Compound; Space group; Case; Theory; Remark; Result
InGaZnO4; P2/m; technetium replacing gallium, ordered-cation model, N↑ − N↓ equivalent to 2 μB at q = +2 and 3 μB at q = +1; HISS + one-dimensional multiphonon theory with HSE06 coupling; "a lower electronic state was found; from an extrapolated curve; other routes probably dominate; such values missed their lab check badly, and real capture can be far faster"; σn (direct multiphonon, 300 K, q = +2) 3.9e-16 cm²
wurtzite GaN; P6_3mc; interstitial nickel, μ_tot(q = +2) = 2 μB, μ_tot(q = +1) = 1 μB; HSE06 + one-dimensional multiphonon theory; "other routes probably dominate; such values missed their lab check badly, and real capture can be far faster"; "σn (direct multiphonon, 300 K, q = +2) 3.8e-21 cm²; σn (direct multiphonon, 150 K, q = +2) 1.5e-21 cm²; σn (direct multiphonon, 450 K, q = +2) 1.2e-20 cm²; Cn (300 K, direct multiphonon capture, defect charge q = +2 before capture) 1e-13 cm³/s; activation energy of the electron capture cross-section near 300 K, charge state +2 0.06 eV"
beta-Si3N4; -; platinum replacing silicon, μ_tot(q = -1) = 1 μB, μ_tot(q = -2) = 0 μB; r2SCAN + one-dimensional multiphonon theory with HSE06 coupling; "the spin is unsure; from an extrapolated curve; other routes probably dominate; such values missed their lab check badly, and real capture can be far faster"; direct non-radiative multiphonon capture cross-section for holes at 300 K, defect initially in charge state -2 5.4e-19 cm²
α-quartz SiO2; P3221; interstitial F next to interstitial H, net spin 1 μB at charge +1 and 0 μB at charge 0, in a metastable form at charge 0; HISS + one-dimensional multiphonon theory with HSE06 coupling; "from an extrapolated curve; such values missed their lab check badly, and real capture can be far faster"; direct non-radiative multiphonon capture cross-section for holes at 300 K, defect initially in charge state 0 4.5e-16 cm²
monoclinic HfO2; -; hafnium self-interstitial, μ_tot(q = +4) = 0 μB, μ_tot(q = +3) = 1 μB; HSE06 + one-dimensional multiphonon theory; "an unsure charge correction; from an extrapolated curve; other routes probably dominate; such values missed their lab check badly, and real capture can be far faster"; "σn (direct multiphonon, 300 K, q = +4) 6.3e-21 cm²; σn (direct multiphonon, 150 K, q = +4) 1.6e-21 cm²; σn (direct multiphonon, 450 K, q = +4) 4.3e-20 cm²; Cn (300 K, direct multiphonon capture, defect charge q = +4 before capture) 5.9e-14 cm³/s; activation energy of the electron capture cross-section near 300 K, charge state +4 0.10 eV"
α-Al2O3; R-3c; ruthenium replacing aluminum, μ_tot(q = +1) = 2 μB, μ_tot(q = 0) = 1 μB; HISS + one-dimensional multiphonon theory with HSE06 coupling; "from an extrapolated curve; depends on where the coupling is taken; such values missed their lab check badly, and real capture can be far faster"; direct non-radiative multiphonon capture cross-section for holes at 300 K, defect initially in charge state 0 4.1e-22 cm²
4H-SiC; P63mc; B on Si's site next to a vacancy of Si, on the hexagonal site of Si and the hexagonal site of Si, net spin 3 μB at charge -2 and 2 μB at charge -3, in a metastable form at charge -3; HISS + one-dimensional multiphonon theory with HSE06 coupling; "the spin is unsure; the pair isn't bound at some charges; from an extrapolated curve; such values missed their lab check badly, and real capture can be far faster"; σn (direct multiphonon, 300 K, q = -2) 1.2e-19 cm²
monoclinic ZrO2; P21/c; Hg on Zr's site, net spin 0 μB at charge 0 and 1 μB at charge -1, in a metastable form at charge -1; HISS + one-dimensional multiphonon theory with HSE06 coupling; "one charge is never the lowest (negative U); near or past the s-wave limit, so it only shows fast capture; such values missed their lab check badly, and real capture can be far faster"; σn (direct multiphonon, 300 K, q = 0) 5.4e-14 cm²
diamond cubic Si; -; substitutional platinum dopant complexed with interstitial sodium, μ_tot(q = +1) = 0 μB, μ_tot(q = 0) = 1 μB; HISS + one-dimensional multiphonon theory with HSE06 coupling; "the spin is unsure; the carrier changes its orbital on the way; from an extrapolated curve; other routes probably dominate; such values missed their lab check badly, and real capture can be far faster"; σn (direct multiphonon, 300 K, q = +1) 2.9e-24 cm²
bixbyite In2O3; -; gallium replacing indium, In site, CN = 6 (O), d_avg = 2.18 Å, M = 1 μB (q = +1), 0 μB (q = 0); HISS + one-dimensional multiphonon theory with HSE06 coupling; "other routes probably dominate; such values missed their lab check badly, and real capture can be far faster"; σn (direct multiphonon, 300 K, q = +1) 7.7e-19 cm²
zinc-blende SiGe; F-43m; S on Si's site, an ordered alloy, net spin 1 μB at charge +1 and 0 μB at charge 0; DD-r2SCAN + one-dimensional multiphonon theory with HSE06 coupling; "from an extrapolated curve; other routes probably dominate; such values missed their lab check badly, and real capture can be far faster"; σn (direct multiphonon, 300 K, q = +1) 4.9e-21 cm²